DFT results

Formula; Space group; System; Theory; Calculated band gap [eV]
Cd4ZnSSe4; No. 160; -; DFT-HSE06; 1.56
Sc4AgCu2Ga; No. 166; (10-10) slab, 6.7 Å film; r²SCAN+D3(BJ); 0.00
ScZrSe; No. 129; (110) slab, 10.7 Å film; DFT-PBEsol; 0.00
LuMn2Ge2; No. 139; -; DFT-HSE06; 0.00